First-principles data

SiSbSe3, neutral Se vacancy in a sheet, 30-atom cell by HISS+SOC -> IP 5.8 eV